* Ca3Pd2Ge4 (space group C2/m, No. 12): r2SCAN CIE L* 73, a* 5, colour coordinate b* -2, C* (CIELAB color) 5
* Ti3Nb2Ge3 (space group P63/mcm): r2SCAN CIE L* 77, a* -1, colour coordinate b* 6, C* (CIELAB color) 6
* ZnSn2Bi (space group R3m, No. 160): r2SCAN+rVV10 CIE L* 88, a* 5, colour coordinate b* -2, C* (CIELAB color) 6
* Ti3Zn4Ga2 (space group C2/m, No. 12): r2SCAN CIE L* 72, a* 4, colour coordinate b* 4, C* (CIELAB color) 6
* ScZn4 (space group I4/mmm, No. 139): r2SCAN CIE L* 76, a* 7, colour coordinate b* 1, C* (CIELAB color) 7
* La2YMgN (space group P4/mmm, No. 123): r2SCAN+rVV10 CIE L* 79, a* -1, colour coordinate b* 5, C* (CIELAB color) 5
* Ca5PdPt2 (space group I4/mcm, No. 140): r2SCAN CIE L* 76, a* 6, colour coordinate b* 6, C* (CIELAB color) 9
* Sr2Ag2Ga (space group C2/m): r2SCAN CIE L* 82, a* 1, colour coordinate b* 1, C* (CIELAB color) 1
* ordered Hf0.25Zr0.75 (space group Imm2, No. 44): r2SCAN CIE L* 84, a* -2, colour coordinate b* 2, C* (CIELAB color) 3
* Ba2Zn3InGa4 (space group P-4m2, No. 115): r2SCAN CIE L* 78, a* 2, colour coordinate b* -2, C* (CIELAB color) 2
* WNi4Pt4 (space group I4/mmm, No. 139): r2SCAN CIE L* 87, a* -1, colour coordinate b* 0.00, C* (CIELAB color) 1
* BaPd2Zn5 (space group Immm, No. 71): r2SCAN CIE L* 90, a* 0.00, colour coordinate b* 8, C* (CIELAB color) 8